Calculated properties

Within LDA, Al2B3N5 in R3m, #160 (-2.25% biaxial strain parallel to (0001), zero out-of-plane strain) is found to have a total energy per atom referenced to zero strain of 18.24 meV/atom and an average in-plane stress (σxx + σyy)/2 (tensile > 0) of -17.73 GPa.

Within GFN1-xTB (tight binding), zincblende beryllium telluride ([001] axis strained by +1%, remaining dimensions unchanged) is found to have a total energy per atom referenced to zero strain of 0.954 meV/atom and a uniaxial stress (tension positive) of 1.410 GPa.

cadmoselite (cadmium selenide) ((11-20)-plane biaxial strain: -1%) was studied in vdW-DF2, where its total energy per atom referenced to zero strain equals 1.275 meV/atom and its average in-plane stress (σxx + σyy)/2 (tensile > 0) equals -0.539 GPa.

Within r2SCAN+D3(BJ), Hg2MgZn3S6 in Cm, #8 (under +6.75% shear between [001] and [010]) is found to have a total energy per atom referenced to zero strain of 6.699 meV/atom and a tangential stress of 1.468 GPa.